Computed values

compound & symmetry & system & method & surface energy [J/m²] \\
\hline
CaBe2Ge2-type SrPd$_{2}$Sb$_{2}$(1 1 1) slab & - & - & r2SCAN+rVV10 & 0.94 \\
Ti-Zn compound TiZn & Fd$\bar{3}$m & (1 1 0) surface plane & r2SCAN & 1.74 \\
bismuth molybdenum oxide Bi$_{10}$Mo$_{3}$O$_{24}$ & C2 & (4 0 1) surface plane & r2SCAN & 0.54 \\
La-Rh-Ga compound LaRh$_{3}$Ga$_{2}$ & P6/mmm & (20$\bar{2}$1) surface plane & r2SCAN & 1.56 \\